Simulation summary

(100)-oriented tetragonal AuZrGe₂ surface (space group P4/nmm), 13.6 Å film by PBEsol => surface energy 1.51 J m-2
(110)-oriented tetragonal Al₂Ag₅ surface (space group I4/mmm), 6.5 Å film by HSEsol (remark: doubtful: it includes the strain energy of another functional's geometry) => surface energy 1.08 J m-2
(100)-oriented orthorhombic Hf₃CSb surface (space group Cmcm), 3.5 Å film by r2SCAN => surface energy 2.00 J m-2
(112̄0)-oriented trigonal Pd₂TeSe₆ surface (space group P3̄1m), 10.1 Å film by PBEsol => surface energy 0.33 J m-2
(110)-oriented orthorhombic CuAg₉ surface (space group Pmmm), 6.9 Å film by PET-OMat-S (machine-learned potential) => surface energy 0.74 J m-2
(010)-oriented monoclinic Pd₅Se surface (space group C2/m), 8.7 Å film by HISS (remark: doubtful: it includes the strain energy of another functional's geometry) => surface energy 0.98 J m-2
orthorhombic potassium aurate (KAuO₂) (space group Cmcm), (100) facet, 8.7 Å film by PET-OMat-S (machine-learned potential) => surface energy 0.18 J m-2
(001)-oriented monoclinic WTa₁₀ surface (space group C2/m), 12.3 Å film by r2SCAN => surface energy 2.96 J m-2